Calculated properties

[r2SCAN+rVV10] densified SiO2 glass, one CH4 molecule, at rest in the deepest energy well of a single cell, centered 2.97 Å from the closest atom of the undisturbed matrix, with a closest contact of 2.52 Å between H and O (remark: the glass is a bond-switching model): Bader charge of the molecule = 0.01 e, longest bond length in the molecule = 1.090 Å, largest displacement of an atom of the glass = 0.10 Å, strain energy of the glass = 0.02 eV
[DD-PBE0] H at an interstitial site in amorphous InGaZnO4 formed by cooling at 270 K/ps, sample-averaged, E_F = CBM, ½H2 reference (remark: a learned potential made the glass; the activation energy is too high, to judge by measurements): lowest formation energy plus long-range migration barrier (charge +1) = 0.66 eV